| Formula | System | Functional | Remark | Adsorption energy (negative if bound) [eV] | Change in adsorption energy from the clean surface (positive if weaker) [eV] |
|---|---|---|---|---|---|
| MoF$_6$ on Si-terminated tetragonal MoSi$_2$(112) with 7.3 preadsorbed H atoms per nm² | surface cell area 1.24 nm² | rev-vdW-DF2 | this method missed its lab check on clean surfaces; the layer rearranges into a higher form than its reference, and a lower one may exist; a ligand has nearly left the adsorbed molecule | -2.05 | 0.42 |